Simulation summary

compound  system  functional  remark  result
cleavage of the Si–Ge bond by aqueous OH⁻ in the SiH2(GeH3)-GeH3 cluster model of SiGe  no further explicit waters, etchant at 1 mol/L, associative path  DLPNO-CCSD(T)/CBS//B3LYP-D4 plus ωB97M-V/SMD solvation  this method missed its lab check; with so few waters the barrier may be far off; ωB97M-V's barriers for Ge and SiGe are far above those from measured etch rates  Gibbs energy barrier at 25 °C (largest rise from the reactants or any minimum reached first) 33.4 kJ/mol; log10 of the Eyring rate per bond in s⁻¹ (25 °C, 1 mol/L of etchant) 7.0
Co(acac)3 adsorbed on Co/Si-terminated CoSi(100) precovered with 10.2 H per nm²  1.56 nm² cell, acac: acetylacetonate  optB88-vdW//rev-vdW-DF2  the same calculation in rev-vdW-DF2 missed its lab check on clean surfaces  adsorption energy (negative if bound) -0.92 eV
clean NiSi(010) (Pnma setting, b the shortest axis)  C atom (bonded to 3 C and O) of intact adsorbed tBuOH, coverage 0.89 per nm²  RPBE ΔSCF on r2SCAN+rVV10 geometries  its lab check passed, but had no case like this; the thin slab distorts; the surface is metastable, as it has a lower form  core-level C 1s binding energy (from the Fermi level, calibrated to one measured line) 287.30 eV
a shorted capacitor of wurtzite AlN (0001) between Ti-ended TiN(111) electrodes  8 cation planes thick, rock-salt TiN strained to fit the film, abrupt single-domain model, with 1/3 N added for each outermost cation at its top interface, polarized toward the top interface  r2SCAN+rVV10  the same calculation in HSE06 missed its lab check  electron barrier (interface that the polarization points away from) 2.11 eV; electron barrier (interface that the polarization points toward) 3.01 eV; hole barrier (interface that the polarization points away from) 2.84 eV; hole barrier (interface that the polarization points toward) 1.94 eV
Ni(CO)4/Si-terminated NiSi2(111) with an H precoverage of 5.2 nm⁻²  1.15 nm² cell  rev-vdW-DF2  an adsorbed state may be short-lived  net Bader charge on the adsorbate -0.04 e; work function change on adsorption -0.08 eV; highest harmonic wavenumber of the adsorbate 2097 cm-1
clean (-111)-oriented monoclinic ZrO2 surface  surface Zr atom (bonded to 6 O, and to Cl of the adsorbate; 1.3 Å below the adsorbate-free surface's top heavy atom) beside intact adsorbed AlMe2Cl, coverage 0.75 per nm²  PBEsol ΔSCF on r2SCAN+rVV10 geometries  its lab check passed, but had no case like this; less sure for a transition metal in a compound  core-level Zr 3d5/2 binding-energy shift (relative to the substrate's own line) 0.05 eV
amorphous phase of In-Ga-Zn-O with 2:1:2 cation stoichiometry  O atom (bonded to 1 In and 3 Zn; 3.32 Å from the defect) at interstitial H (charge +1; as a hydroxyl; nearest metals Zn at 2.4 Å, In at 2.7 Å, In at 2.7 Å, In at 2.8 Å and Zn at 2.9 Å)  LAK on r2SCAN geometries  such values missed their lab check; a learned potential made the glass  quadrupole coupling C_Q of ¹⁷O 3.09 MHz
AlN(10-10) with all Al on-top sites singly occupied by NH2 and all N on-top sites by H  band of the antisymmetric Al-N stretch of NH bonded to three Al (one mode per cell) at the reacting site before the step N-H* + MoO2Cl2 → N-MoO2Cl* + HCl, 0.9 nm² cell  r2SCAN+rVV10  less sure, as it couples to atoms that were held  harmonic wavenumber 665 cm-1